First-principles data

## hexagonal scandium rhodium silicide (Sc₂Rh₃Si) in P6₃/mmc
r2SCAN results
calculated band gap: 0.00 eV

## hexagonal intermetallic YCdIn in P6₃mc
r2SCAN results
mean Bader charge (Y): 1.57 e
mean Bader charge (Cd): -0.72 e
mean Bader charge (In): -0.85 e

## tetragonal intermetallic TiMoZn₆ in P4/mmm
r2SCAN results
volume: 14.2 Å³/atom

## rhombohedral magnesium vanadium chloride (Mg₃VCl₈) in R3̄m
r2SCAN+U+rVV10 shifted to the HSE06 gap results
refractive index at 589 nm (across c): 1.76
refractive index at 589 nm (along c): 1.73

## SrIrPdGe2 in P4/nmm
r2SCAN results
quadrupole coupling size (Pd): 134 MHz
highest NQR line (Pd): 40.1 MHz

## trigonal silver chromium titanium selenide (Ag₂Cr₂TiSe₆) in P3̄1m
r2SCAN results
shear modulus: 19.3 GPa
Young's modulus: 52.8 GPa
Poisson ratio: 0.36
density: 6.01 g/cm³
hydrostatic bulk modulus: 63.8 GPa
universal anisotropy index: 2.3

## Zr6ZnTe2 in P-62m
r2SCAN results
nearest neighbours (Zr–Zn): 2.69 Å
nearest neighbours (Zr–Te): 2.95 Å

## monoclinic intermetallic Ba₆IrGa in Pm
r2SCAN results
nearest neighbours (Ir–Ga): 2.50 Å
nearest neighbours (Ba–Ir): 2.94 Å
nearest neighbours (Ba–Ga): 3.41 Å
nearest neighbours (Ba–Ba): 3.75 Å